ordered YTe0.5Se0.5 (P6_3/mmc), substitutional iodine on the selenium site (I_{Se}), 1 out of 8 by r2SCAN+D3(BJ)-ATM+SOC → DOS within ~0.4 eV of EF 0.405 states/eV per atom
ThIrSi3 (I4mm), neutral interstitial hydrogen atom (H_{i}), supercell of 25 atoms by HSE06 hybrid DFT → DOS within ~0.4 eV of EF 0.288 states/eV per atom
Cu2InGaO4 (Imm2), substitutional phosphorus on the oxygen site (P_{O}) (site 4 of 4), 1 out of 16 by GGA-PBEsol (remark: doubtful: the run may have ended in a false, metastable or unconverged electronic or spin state) → net magnetic moment of the simulation cell (spin only) 0.100 μ_B, maximum local spin moment 0.019 μ_B
(001)-oriented Ta3Au2 surface (I4/mmm), 22.8 Å thin film by HSE03 → calculated band gap 0.00 eV
Hf6AlAs2 (P-62m) by HISS → DOS within ~0.4 eV of EF 0.239 states/eV per atom
Zr2S (P-3m1) by N12 → DOS within ~0.4 eV of EF 0.549 states/eV per atom
(100)-oriented Ta3WMo surface (C2/m), 13.1 Å thin film by r2SCAN+SOC → electron work function 3.93 eV
Au4InSi (P-1) by GGA-PBEsol → DOS within ~0.4 eV of EF 0.313 states/eV per atom
CoNi2Zn (R-3m), (11-20) surface, 7.5 Å film by HSE06 hybrid DFT (remark: doubtful: the run may have ended in a false, metastable or unconverged electronic or spin state) → DOS within ~0.2 eV of EF 0.261 states/eV per atom, spin polarisation of the electronic states near the Fermi level -4.93 %, maximum local spin moment 2.335 μ_B
Ti3Nb3Ta2C6 (Pm) by HSEsol → calculated band gap 0.00 eV
(10-10)-oriented LuAgTe2 surface (P-3m1), 11.1 Å thin film by r2SCAN meta-GGA → calculated Eg (direct) 1.062 eV
(110)-oriented Rb2Co2NiS4 surface (Fmmm), 7.3 Å thin film by r2SCAN meta-GGA → avg. NN distance rNN 2.415 Å, film thickness measured between the outermost atomic centers 6.471 Å, minimum interatomic distance 2.106 Å